DFT results

r²SCAN on r²SCAN+rVV10 geometries predicts that a free-standing rock-salt (Fm-3m) MgO(100) slab with 7 cation layers (3x3 cell, bare film, Be-doped at 1 Mg sites, cell area 79 Å², dopants in the 2nd cation layer) (remark: not checked against measurements) has a solution energy (taking up wurtzite BeO and giving off rock-salt MgO) of 1.665 eV per Be and a dopant-induced shift in the vacuum-level step ΔE_vac (dopant side minus far side) of -0.32 eV.